DFT results

| compound | space group | case | method | mean width of the phonons, as a share of their frequency, in r2SCAN at 300 K [%] |
|---|---|---|---|---|
| AuBiAs6P8 | Pnma, no. 62 | temperature: 300 | Boltzmann equation in r²SCAN | 3.5 |